DFT results

| compound | case | functional | remark | result |
|---|---|---|---|---|
| amino-functionalized HfO₂(001) (monoclinic phase, μ-NH₂ coverage 3.8/nm², μ-OH coverage 3.8/nm²) | tricarbonyl(trimethylenemethane)ruthenium adsorbed, supercell area of 1.06 nm² | HSE06-D3(BJ)//r²SCAN+rVV10 | not checked against measurements; a lower, reacted state exists; the slab has a lower form | molecular adsorption energy (negative if bound) -0.74 eV |
| bare TiN(100) | MoCl5 adsorbed on a full inhibitor layer of iodoethane (bound by EtI → C2H5* + I*; 1.7 per nm²), 1.78 nm² cell | r²SCAN+rVV10 | its electronic state is in doubt; the inhibitors move aside, over an unknown barrier | minimum Cl(molecule)–Ti(surface) distance 2.39 Å; z(Mo, precursor) − z(top heavy atom, undisturbed layer) -0.5 Å; Bader net charge of the adsorbate -1.32 e |
| a-SiO₂ with a surface OH coverage of 4.1 per nm² | reaction O-[C3H9Si]* + GaCl3 → O-GaCl2* + [C3H9Si]Cl at a full inhibitor layer of (dimethylamino)trimethylsilane (bound by SiMe3(NMe2) + H* → SiC3H9* + C2H7N; 2.8 per nm²), supercell area of 1.45 nm² | r²SCAN+rVV10 | one patch of a glass that a learned potential made; the slab has a lower form | transition-state Si–Cl distance (reacting atoms) 2.61 Å; transition-state Ga–O distance (reacting atoms) 1.89 Å; transition-state Si–O distance (reacting atoms) 2.37 Å; transition-state Ga–Cl distance (reacting atoms) 2.21 Å |
| bare (110) face of tungsten | tricarbonyl(cycloheptatriene)molybdenum adsorbed on a full inhibitor layer of butylphosphonic acid (bound by BuPO3H2 → PC4H10O3* + ½ H2; 5.4 per nm²), less one molecule per cell,, supercell area of 1.48 nm² | optB88-vdW//r²SCAN+rVV10 | not checked against measurements; the reference layer relaxed to a lower form | molecular adsorption energy (negative if bound) -0.99 eV |
| disordered RuO2 layer on Ru(0001), with 3.8 OH per nm² (a model of ruthenium's native oxide) | bis(cyclopentadienyl)dimethylhafnium adsorbed, 1.57 nm² cell | RPBE//r²SCAN+rVV10 | not checked against measurements; a lower, reacted state exists; its electronic state is in doubt; one patch of a glass that a learned potential made | molecular adsorption energy (negative if bound) 0.42 eV |
| bare (0001) face of ruthenium | reaction Hf(MeCp)2Me2 → C14H19Hf* + H* (by C-H scission; Hf(MeCp)2Me2 = dimethylbis(methylcyclopentadienyl)hafnium) at a full inhibitor layer of aniline (bound by aniline → C6H6N* + ½ H2; 1.9 per nm²), supercell area of 1.57 nm² | r²SCAN+rVV10 | - | Bader charge on the reacting Ru atom in the transition state 0.07 e; Bader charge on the reacting C atom in the transition state -0.27 e; Bader charge on the reacting H atom in the transition state 0.00 e |
| bare (111) face of copper | reaction [C6H6N]* + SiH3(NSi2H6) → NSi2H6* + [C6H6N]SiH3 at a full inhibitor layer of aniline (bound by aniline → C6H6N* + ½ H2; 5.4 per nm²), at a gas pressure of 10 Pa, in a 1.48 nm² simulation cell | transition-state theory on optB88-vdW//r²SCAN+rVV10 | not checked against measurements; a surface atom is drawn up, over an unknown barrier; an inhibitor lifts off the surface, over an unknown barrier; from a constrained structure, not a true saddle; the final products' energy is unknown; with estimated vibrations | log10 of net reaction events per site per second at 150 °C, disregarding competing reactions -24.5; log10 of net reaction events per site per second at 250 °C, disregarding competing reactions -20.2; log10 of net reaction events per site per second at 350 °C, disregarding competing reactions -17.3 |
| NH₂/NH-terminated amorphous Si₃N₄ (4.3 NH₂/nm², 4.3 NH/nm²) | HfCl4 adsorbed on a full inhibitor layer of (3-aminopropyl)triethoxysilane (bound by APTES → SiC9H22NO3* + H*; 1.7 per nm²), at a gas pressure of 10 Pa, in a 1.16 nm² simulation cell | transition-state theory on r²SCAN+rVV10 | not checked against measurements; one patch of a glass that a learned potential made; the reference layer relaxed to a lower form; the slab has a lower form; with estimated vibrations | log10 θ_mol,eq (fractional, non-reactive) at 250 °C 0.0 |
| a-Al₂O₃ with a surface OH coverage of 7.2 per nm² | reaction O-H* + MoCl5 → O-MoCl4* + HCl at a full inhibitor layer of acetylacetone (enol) (bound by Hacac + OH* → C5H7O2* + H2O; 3.6 per nm²), less one molecule per cell,, at a gas pressure of 10 Pa, in a 1.11 nm² simulation cell | transition-state theory on r²SCAN+rVV10 | not checked against measurements; a product has no bond to the surface, and might desorb; a surface atom is drawn up, over an unknown barrier; from a constrained structure, not a true saddle; one patch of a glass that a learned potential made; the slab has a lower form; the top may be a constrained point on the way into the layer; with estimated vibrations | lg(k_rev/s⁻¹), T = 400 °C 2.7 |